Task: estimate the DFT-HSE06 result for interstitial hydrogen near the interface of SiO₂ with Si₀.₇₅Ge₀.₂₅(110) pseudomorphically strained to Si (site 9.4 Å into the Si₀.₇₅Ge₀.₂₅ layer from interface 2, +1 charge state bonded to 1 Ge + 1 Si, -1 charge state bonded to 1 Si) (remark: one site in one model; includes a wider rearrangement of the stack; its depth differs with its charge; this method missed its lab check).
Answer: energy of the +1/-1 transition level relative to the valence-band edge of Si₀.₇₅Ge₀.₂₅ 0.51 eV, EC − Et (+1/-1, Si₀.₇₅Ge₀.₂₅) 0.38 eV, Et − Ev (+1/-1), a-SiO₂ 4.36 eV and CTL (+1/-1) depth below the a-SiO₂ CBM 3.11 eV

Task: estimate the DFT-HSE06 result for an O vacancy near the interface of HfO2/SiO2 on Si0.75Ge0.25(001) strained to Si (1.3 Å into the amorphous SiO2 from interface 1, the upper (001) face of Si0.75Ge0.25 against SiO2, at a site bonded to 2 Si) (remark: one site in one model; one charge is only metastable; not converged with the cell's size; this method missed its lab check).
Answer: energy of the +1/0 transition level relative to the valence-band edge of Si₀.₇₅Ge₀.₂₅ -1.20 eV, EC − Et (+1/0, Si₀.₇₅Ge₀.₂₅) 2.12 eV, Et − Ev (+1/0), a-SiO₂ 2.92 eV, CTL (+1/0) depth below the a-SiO₂ CBM 4.55 eV, Et − Ev (+1/0), a-HfO₂ 2.25 eV and CTL (+1/0) depth below the a-HfO₂ CBM 3.30 eV

Q: What does HISS give for a near-interface V_Si in the pseudomorphic Si/Si₀.₇₅Ge₀.₂₅(001) heterostructure (7.6 Å into Si₀.₇₅Ge₀.₂₅ from interface 1, local environment 1 Ge + 3 Si) (remark: one site in one model; one charge is only metastable; the same calculation in HSE06 missed its lab check)?
A: The energy of the +2/+1 transition level relative to the valence-band edge of Si₀.₇₅Ge₀.₂₅ is -0.04 eV and the energy of the -1/-2 transition level relative to the valence-band edge of Si₀.₇₅Ge₀.₂₅ is 1.33 eV.